Simulation summary

compound, space group, method, result
rhombohedral Sr₆TiRu₃VO₁₈, R3, DFT-r2SCAN, largest site-resolved magnetic moment 1.44 μ_B; saturation magnetisation μ_0M_s 0.00 T; energy gain of the FM state over the most stable alternative spin configuration -59.8 meV per magnetic atom
tetragonal Ni₂Pd₃, P4/nmm, DFT-r2SCAN, largest site-resolved magnetic moment 1.08 μ_B; saturation magnetisation μ_0M_s 0.47 T; abs((N_↑ − N_↓)/(N_↑ + N_↓)) at EF 64 %; energy gain of the FM state over the most stable alternative spin configuration 6 meV per magnetic atom